| Formula | Space group | Case | Functional | Result |
|---|---|---|---|---|
| InGa2As3 | C2 | - | hybrid DFT (HSE06) | computed lowest direct bandgap 0.873 eV |
| TiSnS4 | P3m1 | neutral S-on-Sn antisite (site 2 of 2), 36-atom cell, from the pure elements | PET-OMat-S+D3(BJ) (machine-learned potential) | formation energy 2.44 eV |